We ran r²SCAN+U on CuNiRhF6 [P42nm] and found that its net magnetization is 0.22 μB per atom.

We ran DFT-r2SCAN on tetragonal BaLa4 [I4/mmm] and found that its net magnetization is 0.00 μB per atom.

We ran r²SCAN+U on Ni2CoO2(BO3) ludwigite and found that its net magnetization is 0.22 μB per atom.

When hexagonal MnS2 [P6_3mc] is calculated with r²SCAN+rVV10, the net magnetization is 0.00 μB per atom.

When tetragonal HfTiCo2Ir2Ga2 [P-4m2] is calculated with DFT-r2SCAN, the net magnetization is 0.00 μB per atom.

We ran DFT-r2SCAN on Cu2IrO6 [Pnnm] and found that its net magnetization is 0.00 μB per atom.

When tetragonal K2TcF6 [P4_2/mnm] is calculated with DFT-r2SCAN, the net magnetization is 0.33 μB per atom.

When orthorhombic CrGeOS [Amm2] is calculated with r²SCAN+rVV10, the net magnetization is 0.00 μB per atom.

We ran r²SCAN+U+rVV10 on monoclinic Mn3Ga2Cl8 [C2/m] and found that its net magnetization is 0.00 μB per atom.

When orthorhombic Sc5Mg6Zr [Cmmm] is calculated with DFT-r2SCAN, the net magnetization is 0.00 μB per atom.

When monoclinic Ca2ThNpN4 [P2/m] is calculated with DFT-r2SCAN, the net magnetization is 0.00 μB per atom.

We ran DFT-r2SCAN on V3CrRh6 [P21/m] and found that its net magnetization is 0.00 μB per atom.

When trigonal NaCdVCl6 [P-31c] is calculated with r²SCAN+U+rVV10, the net magnetization is 0.00 μB per atom.

We ran r²SCAN+rVV10 on cubic Cs2NaPuAt6 [Fm-3m] and found that its net magnetization is 0.50 μB per atom.

We ran DFT-r2SCAN on triclinic Cu2Mg(PO4)2 [P1] and found that its net magnetization is 0.00 μB per atom.

We ran DFT-r2SCAN on tetragonal BaMnRuAs2 [I-4m2] and found that its net magnetization is 0.52 μB per atom.

We ran r²SCAN+U on orthorhombic Sr4CoTiO8 [Cmmm] and found that its net magnetization is 0.00 μB per atom.

We ran r²SCAN+U on trigonal AcNpTiO6 [P312] and found that its net magnetization is 0.22 μB per atom.

When triclinic Ni5IrZn2 [P-1] is calculated with DFT-r2SCAN, the net magnetization is 0.37 μB per atom.

When Fe2MoAl [P4/mmm] is calculated with DFT-r2SCAN, the net magnetization is 0.00 μB per atom.

When rhombohedral MgZr3Ir4 [R-3m] is calculated with DFT-r2SCAN, the net magnetization is 0.14 μB per atom.

When monoclinic In3UI2Br6 [C2/m] is calculated with r²SCAN+U, the net magnetization is 0.00 μB per atom.

When monoclinic AuV2Te6 [C2/m] is calculated with r²SCAN+rVV10, the net magnetization is 0.00 μB per atom.

We ran r²SCAN+rVV10 on monoclinic Rb2ReI4Br2 [C2/m] and found that its net magnetization is 0.00 μB per atom.